{"compound": "beta-gallia", "space_group": "C2/m", "system": "Zr-Li pair (Zr_Ga–Li_Ga), charge +1, spin 1, on the Ga site with 4 O at a mean 1.84 Å and the Ga site with 6 O at a mean 2.00 Å, about C1 symmetry", "method": "HSE06", "integrated spin density summed over all Ga sites [electrons]": -0.04, "integrated spin density summed over all Li sites [electrons]": 0.00, "integrated spin density summed over all O sites [electrons]": 2.04, "integrated spin density summed over all Zr sites [electrons]": 0.00}